## ScAg3Hg2 in C2/m, (11-2) surface, slab: large
r2SCAN meta-GGA results
r²SCAN ΔE_ads(H): -0.19 eV
energy of adsorption of CO (r²SCAN meta-GGA): -1.04 eV
r²SCAN adsorption energy difference ΔE_H − ΔE_CO: 0.85 eV

## LiAgZn2Si2O6(OH)2 in P1
r²SCAN+D4 results
magnetic moment per atom: 0.0 μ_B/atom

## NaOH in P4/nmm
r²SCAN+rVV10 results
magnetic moment per atom: 0.0 μ_B/atom

## O₄TiTl₄ in I-4, tetragonal
DD-r²SCANH with spin-orbit coupling results
calculated bandgap energy: 2.7 eV

## Al₂B₂HN₂O₁₀PSi₂ in P1, triclinic
r2SCAN meta-GGA results
elastic modulus (E): 70 GPa

## NaLiS in Pnma
HSE06 hybrid DFT results
calculated Eg^dir: 4.35 eV

## Be₇N₉OP₃ in Pmc2₁, orthorhombic
HSE06 hybrid DFT results
calculated bandgap energy: 6.6 eV

## AgCoSbTe₃(001) slab in P2₁, monoclinic, nonmagnetic calculation
r²SCAN+rVV10 results
work function Φ: 4.9 eV